DFT results

At the r2SCAN level, HfZrCrN3 (C2, #5) shows a density of states within about 0.4 eV of the Fermi energy of 0.281 states/eV per atom, a spin polarisation near the Fermi level of 5.04 %, a maximum zone-centre phonon frequency ω_max of the modelled cell of 643.5 cm-1 and a maximum local spin moment of 2.700 Bohr magnetons.